Simulation summary

SrZn3Al4 (P4/mmm) | DFT (LDA) | mean atomic volume 18.3 A^3/atom
zirconium tantalum titanium boride (ZrTa₂TiB₄) (Pmm2) | DFT-PBEsol | mean atomic volume 11.4 A^3/atom
LiZnAsO₄ (I4̄) | hybrid DFT (HSE06) | mean atomic volume 13.0 A^3/atom
Mg₂Cd₃S₃Se₂ (R3m), +3% (0001) biaxial strain | DFT-PBEsol | mean atomic volume 26.0 A^3/atom
barium yttrium palladium phosphide (BaYPd₂P₂) (P3̄m1) | DFT-PBEsol | mean atomic volume 20.8 A^3/atom
Ba₃P₂O₂Se₆ (P3̄m1), +1.5% (0001) biaxial strain | DFT-PBEsol | mean atomic volume 27.4 A^3/atom
Ba2CuZn (R3m), at 1.5 GPa | SevenNet-l3i5 (machine-learned potential) | mean atomic volume 36.1 A^3/atom
lithium silver oxide (LiAgO) (Cmmm) | MACE-MPA-0 (machine-learned potential) | mean atomic volume 12.7 A^3/atom